DFT results

At the RPBE level, the Al adatom on Al-terminated D019 Al3Y(10-11) (unreconstructed surface, lowest-energy termination) (remark: the same calculation in r2SCAN missed its lab check on pure metals' adatoms; this ideal face wouldn't be stable in equilibrium) shows a migration barrier along [010] of 0.76 eV and an E_m⊥, migration barrier perpendicular to the [010] direction of 0.76 eV.

According to ωB97M-V/C-PCM//B3LYP-D4, the aqueous cleavage of the Si-Si bond of Si(SiH3)(PH2)(OH)-SiH3 (a cluster model of silicon with phosphorus) by F⁻ (3 additional explicit waters, etchant concentration 1 mol/L, associative mechanism, alternative to the lowest-energy path located) (remark: this method missed its lab check) has a maximum Gibbs energy rise from the reactants or any minimum to a later transition state at 25 °C of 57.6 kJ/mol.

At the r2SCAN level, polar Pca2₁ ZrO2 containing Y on 6.25% of cation sites together with compensating O-site vacancies on 1.56% of O sites ((001) film, equibiaxial strain -3%, one SQS realization (Zr30Y2O63), lowest unconstrained path found for polarization switching in 32 f.u.) (remark: not checked against measurements; the path passes a structure below both polar states) shows a polarization reversal barrier of 27.4 meV per formula unit.

According to transition-state theory on optB88-vdW//r²SCAN+rVV10, the reaction Cl* + SiMe3(NMe2) → NMe2* + SiMe3Cl (SiMe3(NMe2) = (dimethylamino)trimethylsilane) on β-phase Si3N4 (0001) facet with areal densities [Cl] = 6.0 nm⁻² and [NH] = 6.0 nm⁻² (1.50 nm² slab cell, gas phase at 10 Pa) (remark: not checked against measurements) has a log10(k_des/s⁻¹) of the gaseous product at 250 °C of 12.6.

At the r²SCAN-D4//ωB97X-D3(BJ) level, the gas-phase dissociative electron attachment e⁻ + YEtCl2 → YEtCl + Cl⁻ (remark: not checked against measurements) shows a reaction threshold energy from thermochemistry at 0 K of 1.96 eV.

According to r2SCAN, H migration by the interstitial mechanism in RuAl in Pm-3m (remark: not checked against measurements) has a migration energy for three-dimensional diffusion excluding zero-point energy of 0.19 eV and an activation barrier for 3D migration including zero-point vibrational energy of 0.13 eV.

At the rev-vdW-DF2 level, an ordered monolayer of the amine C10H6F17N (R-NH2 → RNH2*, R = 1H,1H,2H,2H-perfluorodecyl) on uncoated Cu2O(111) substrate (coverage 3.23 molecules nm⁻², 1 per surface cell) (remark: not checked against measurements; a non-stoichiometric surface may be more stable; includes a rearrangement of the surface) shows a monolayer formation energy per molecule from the uncoated substrate and the vapor (negative values favorable) of -2.30 eV and a reaction energy per unit area relative to the uncoated surface and gas-phase molecules (negative = favorable) of -7.4 eV/nm².

According to rev-vdW-DF2, AlHF adsorbed on Ir(111) (remark: this method missed its lab check; a bond is so stretched that an adsorbate may be little more than its pieces) has an E_f relative to Al(s) and HF(g) of -3.92 eV.

According to a collision-limit estimate on CCSD(T)//PBE0-D3(BJ), the gas-phase reaction [SbF3]2 → 2 SbF3 (remark: not checked against measurements; the dimer is a loose pair) has an upper-limit estimate of log10(k_∞ / s⁻¹) at T = 200 °C of 12.5.

According to HSE06 ΔSCF on r²SCAN geometries, the nearest metal to an H on metal at an O vacancy holding one H (charge -1; with two electrons trapped on metals) in amorphous multicomponent oxide with In, Ga and Zn cations in a mole ratio of 2:1:3 (remark: not checked against measurements; a learned potential made the glass; without the cell's charged background, about 0.2 eV higher per unit of positive charge; some sites may ionize in a larger cell; some sites include a lasting rearrangement of the glass; most sites are probably less stable than at charge +1) has a Zn 2p XPS binding-energy shift from the element's average in the defect-free film (mean over 5 Zn-occupied sites) of 0.34 eV, a lowest shift in Zn 2p core-electron binding energy (ΔCEBE) among 5 zinc sites, measured from the zinc mean in the defect-free film of -0.14 eV and a maximum ΔE_B(Zn 2p) over 5 Zn-occupied sites, referenced to the mean for Zn in the defect-free film of 0.62 eV.

At the r2SCAN level, a Ga atom (bonded to 4 O; 3.29 Å from the defect) at interstitial H (charge -1; as a hydroxyl; nearest metals Zn at 2.6 Å, In at 2.7 Å, In at 2.7 Å, Ga at 3.0 Å and Ga at 3.3 Å) in amorphous InGaZnO4 of low density (5.24 g/cm³) (remark: not checked against measurements; a learned potential made the glass; metals trap two of the electrons, and in HSE06 such forms are almost never as stable as charge +1; includes a lasting rearrangement of the glass; without the cell's charged background, about 0.2 eV higher per unit of positive charge; with the core hole its sign may differ) shows a Ga 1s binding energy shift without final-state effects, relative to the Ga average in the defect-free film of -0.04 eV and a defect-induced initial-state shift in the Ga 1s binding energy of the same atom of -0.22 eV.

According to PBEsol, the band of the bend of NH bonded to three Al (the lower in wavenumber of 2 such; 2 modes per cell) at the reacting site before the step N-H* + HfCl4 → N-HfCl3* + HCl on (10-10) face of AlN whose topmost Al atoms each carry one NH2 and whose topmost N atoms each carry one H (A_cell = 0.9 nm²) has an intensity-weighted mean harmonic frequency of 927 cm-1.

At the RPBE//rev-vdW-DF2 level, the reaction CH3C* → CH3* + C* on Si-terminated TaSi2(10-12) (remark: the surface itself rearranges) shows an activation energy (E_a) relative to the adsorbed reactant state of 2.06 eV.

At the rev-vdW-DF2//r²SCAN+rVV10 level, the ligand transfer Cl* + Zn(C2H5)2 → C2H5* + ZnCl(C2H5), which hands C2H5 to a top Cu atom (originally bonded to 4 Cl) on (001) facet of CuCl2 (A = 1.67 nm² per surface cell) (remark: r2SCAN+rVV10 missed its lab check on barriers; a barrierless path may exist; a higher saddle may lie on the way; a lower magnetic state may exist; a spin crossing wasn't calculated; its electronic state is in doubt; the product has a lower form) shows an overall activation barrier including product desorption (maximum energy increase from any state to a subsequent one) of 1.09 eV.

At the harmonic transition-state theory on optB88-vdW//rev-vdW-DF2 level, the BCl* + H* -> HCl* + B* step on the Ru(0001) slab (remark: the same calculation in rev-vdW-DF2 missed its lab check on barriers; only an estimate, as no saddle converged) shows a log10 of the forward rate coefficient in s⁻¹ per surface site at 200 °C, for unit coverages of the reactants of -7.5, a log10 of the forward rate coefficient in s⁻¹ per surface site at 300 °C, for unit coverages of the reactants of -3.8, a log10 of the forward rate coefficient in s⁻¹ per surface site at 400 °C, for unit coverages of the reactants of -1.1 and a log10 of the reverse rate constant in s⁻¹ at 300 °C, per site at unit coverages of 9.8.

At the r2SCAN level, an O atom (bonded to 4 In at 2.11 to 2.32 Å) in amorphous InZnO_x (In/Zn = 1/1) (quenched structure 3, no defects) (remark: such values missed their lab check; a learned potential made the glass) shows an electric quadrupole coupling constant C_Q of the O-17 nucleus of -1.95 MHz and a quadrupole asymmetry parameter η of 0.31.

According to r²SCAN+rVV10, the reaction OH* + EtSH → SEt* + H2O (surface group's replacement) on hydroxylated m-HfO2(-111) (2.3 terminal OH nm⁻², 2.3 bridging OH nm⁻²) (lateral cell area of 1.31 nm²) has an interatomic distance of the newly created Hf-S bond in the reaction product of 2.54 Å.

According to PBEsol on rescaled r²SCAN geometries, a freestanding nanowire (growth direction [110], diameter 0.87 nm) of cobalt disilicide in No. 225 (18 atoms per unit cell, composition Co6Si12, T = 300 K, transport along the wire axis) (remark: not checked against measurements) has a ballistic conductance G_b with E_F shifted by -0.2 eV of 8.04 G₀, a ballistic conductance G_b with E_F shifted by -0.1 eV of 6.49 G₀, a ballistic conductance G_b with E_F shifted by +0.1 eV of 5.03 G₀ and a ballistic conductance G_b with E_F shifted by +0.2 eV of 5.13 G₀.

At the PBE0-D3(BJ)//ωB97X-D3(BJ) level, the gas-phase ion-pair formation e⁻ + WO2Et2 → W(O)Et2⁺ (rearranged) + O⁻ + e⁻ (remark: not checked against measurements) shows a reaction threshold energy from thermochemistry at 0 K of 12.52 eV.

At the r²SCAN+rVV10 level, a free-standing (111) film of 8 cation layers cut from monoclinic (P21/c) Hf0.5Zr0.5O2 (Hf and Zr in alternate planes, with 4 H2O taken up on each face per 49 Å² cell) (remark: not checked against measurements; sensitive to the arrangement of H) shows an absolute vacuum-level difference between the two surfaces of 0.13 eV and a Δ(E_vac − E_VBM) relative to the bare film (bulk VBM, mean of the two faces) of -0.94 eV.

At the HSE06 ΔSCF on r²SCAN geometries level, P on Si's site next to a vacancy of O in alpha-quartz SiO2 in P3221 (charge +1, atom: P with 3 O at 1.55 to 1.56 Å and 1 Si at 2.42 Å, part of the defect) (remark: such values missed their lab check, which had only other elements) shows a P 2p core-level binding energy shift relative to substitutional P on the Si site in charge state +1 of -1.25 eV.

At the RPBE//r²SCAN+rVV10 level, the etch step (*Ge)2SiH2 + H(g) → (*Ge)SiH3 + *Ge• (H• breaking the Si-Ge back bond, from the Si side; once the site has reacted with 1 H2) on Si0.5Ge0.5(100)-(2×1), with one H on each dimer atom (initial first coordination shell of one Si: H at 1.49, 1.49 Å and Ge at 2.38, 2.38 Å, in-plane cell area 1.22 nm²) (remark: not checked against measurements; one random arrangement of the alloy) shows a ΔE from the separated reactants to the product of -1.22 eV.

According to r²SCAN+rVV10//rev-vdW-DF2, SiF4 adsorption on Ni-terminated δ-Ni2Si(100), axes ordered b < a < c (remark: the same calculation in rev-vdW-DF2 missed its lab check) has a surface binding energy of the adsorbate, E_b (negative if bound) of -0.39 eV and a formation energy taking HF(g), SiH4(g) and H2(g) as reference states of -5.93 eV.

According to PBEsol, A15 SnTa3 (crystal structure from r2SCAN) has a ⟨v_F⟩ of 3.03 ×10⁵ m/s.